DFT results

We ran DFT-PBEsol on magnesium ruthenium hydride (Mg2RuH6) (#225) (remark: doubtful) and found that its direction-averaged hole mass m_h (harmonic mean) is 8.121 mₑ. When Al5P2As2Sb (#44) is calculated with DFT-r2SCAN (remark: doubtful), the direction-averaged hole mass m_h (harmonic mean) is 0.405 mₑ. When AlScGe2O7 (#5) is calculated with r2SCAN+D3(BJ), the direction-averaged hole mass m_h (harmonic mean) is 3.432 mₑ. When Ca3BrCl5 (Amm2) is calculated with optB88-vdW (remark: doubtful), the direction-averaged hole mass m_h (harmonic mean) is 2.396 mₑ.